First-principles data

Sc8GeAs3Te4 in R-3m, rhombohedral by DFT-r2SCAN → EFG tensor eigenvalue Vzz for Ge 0.79 ×10²¹ V/m², asymmetry parameter of the electric field gradient at Ge 0.00, unsigned quadrupole coupling constant (QCC) of Ge 3.76 MHz, highest Ge NQR frequency 0.626 MHz, EFG tensor eigenvalue Vzz for As 0.29 ×10²¹ V/m², asymmetry parameter of the electric field gradient at As 0.36
Y4RuIr3 in P4/mmm, tetragonal, Mössbauer signal from 99Ru nuclei by DFT-r2SCAN → δIS (Ru, rel. to Ru metal) -0.21 mm/s, nuclear quadrupole coupling constant of ruthenium 0.20 mm/s, EFG tensor eigenvalue Vzz for Ru 2.61 ×10²¹ V/m², asymmetry parameter of the electric field gradient at Ru 0.00
D019 YAl3 in P63/mmc by DFT-r2SCAN → L* 81, CIELAB a* (+ red, − green) -1, b* value -3, CIELAB chroma C* 3
AcAu3Sc4O12 in Im-3, cubic by DFT-r2SCAN → ΔHf -2.50 eV per atom
HfTi3C2As2 in P3m1, trigonal by DFT-r2SCAN → EFG tensor eigenvalue Vzz for Hf 1.55 ×10²¹ V/m², asymmetry parameter of the electric field gradient at Hf 0.00, unsigned quadrupole coupling constant (QCC) of Hf 126 MHz, highest Hf NQR frequency 27.0 MHz
Pd3Bi2Te2 in C2/m, monoclinic by DFT-r2SCAN → density of states at the Fermi energy including spin-orbit interaction 0.35 per eV per atom
CaAgIn3 in I4mm, tetragonal by DFT-r2SCAN → reflectivity (450 nm) 67 %, reflectivity (550 nm) 63 %, reflectivity (633 nm) 63 %, reflectivity (650 nm) 64 %
Ba3Sr2Ca in Cmmm by DFT-r2SCAN → log-log slope of magnetic moment versus volume 0.10, bulk modulus of elasticity 9.8 GPa
La2PdO2 in I4/mmm, tetragonal by DFT-r2SCAN → La–O nearest-neighbor distance 2.36 Å, La–Pd nearest-neighbor distance 3.45 Å
C15H11BrO3S in P-1, triclinic by r2SCAN+rVV10 → calculated Eg 3.19 eV
Cu2SBr2 in C2/m, monoclinic by DFT-r2SCAN → product of resistivity and electron mean free path along the least favourable axis 91.4 ×10⁻¹⁶ Ω m²
Pt3CuGa in C2/c, monoclinic by DFT-r2SCAN → ε′(633 nm) -7.7, imaginary permittivity ε″ at 633 nm 17
NbPd6Au in P4/mmm, tetragonal by DFT-r2SCAN → atomic volume 15.4 Å^3/atom
Lu2Ru3Si5 in P4/mnc by DFT-r2SCAN → DOS at the Fermi level 0.22 per eV per atom
C6H12CaCoO12 in C2/c, monoclinic by r2SCAN+U+rVV10 → mean Bader atomic volume of calcium 11.5 Å3, mean Bader atomic volume of cobalt 9.2 Å3, mean Bader atomic volume of hydrogen 3.0 Å3, mean Bader atomic volume of carbon 6.3 Å3, mean Bader atomic volume of oxygen 15.8 Å3
SrCuGa2Si in Imm2, orthorhombic by DFT-r2SCAN → EFG tensor eigenvalue Vzz for Sr 1.68 ×10²¹ V/m², asymmetry parameter of the electric field gradient at Sr 0.04, unsigned quadrupole coupling constant (QCC) of Sr 12.4 MHz, highest Sr NQR frequency 2.07 MHz, EFG tensor eigenvalue Vzz for Cu -2.78 ×10²¹ V/m², asymmetry parameter of the electric field gradient at Cu 0.50
TaNiRuCu in Pmmm by DFT-r2SCAN → elastic stiffness constant C11 342 GPa, elastic stiffness constant C12 238 GPa, elastic stiffness constant C13 183 GPa, elastic stiffness constant C22 349 GPa, elastic stiffness constant C23 156 GPa, elastic stiffness constant C33 336 GPa
Pt3Ag3Au in P63/m, hexagonal by DFT-r2SCAN → average QTAIM charge of Pt -0.18 e, average QTAIM charge of Ag 0.24 e, average QTAIM charge of Au -0.19 e
Ba2MnNpS6 in C2/m, monoclinic by DFT-r2SCAN → mean Bader atomic volume of barium 26.8 Å3, mean Bader atomic volume of manganese 10.2 Å3, mean Bader atomic volume of neptunium 17.2 Å3, mean Bader atomic volume of sulfur 27.4 Å3
lead diselenide in I4/mcm, tetragonal by r2SCAN+rVV10 → interband ε2 at 3 eV 14, interband ε2 at 5 eV 10
K3Zn2PdF9 in P-3m1, trigonal by DFT-r2SCAN → atomic volume 14.0 Å^3/atom
Ac2In(SH)S4 in Cmc21, orthorhombic by DFT-r2SCAN → CBM effective mass 0.34 m₀
LiVN2 in Pna21, orthorhombic by DFT-r2SCAN → ΔHf -1.02 eV per atom
PdPt6Ag in Amm2, orthorhombic by DFT-r2SCAN → orbital-resolved DOS at EF for Pd 4d (eV⁻¹ per Pd atom) 1.41, orbital-resolved DOS at EF for Pt 5d (eV⁻¹ per Pt atom) 1.59, orbital-resolved DOS at EF for Ag 4d (eV⁻¹ per Ag atom) 0.14